Simulation summary

formula & space group & case & method & remark & result \\
\hline
HAlO2 & - & sheet & r²SCAN+D3(BJ)-ATM & - & ionization energy 5.95 eV \\
Ag4Al3GaO4Se4 & R3m & - & PBE+D3(BJ) & - & enthalpy of formation -0.89 eV/atom \\
1T-PtSe2 & P-3m1 & neutral Se interstitial, under +2.4% of biaxial strain in the (0001) plane, 27-atom cell & rev-vdW-DF2 & - & DOS near E$_{F}$ (about ±0.4 eV) 0.350 states/eV per atom \\
PdAu & R-3m & - & r2SCAN & doubtful & DOS near E$_{F}$ (about ±0.2 eV) 0.566 states/eV per atom \\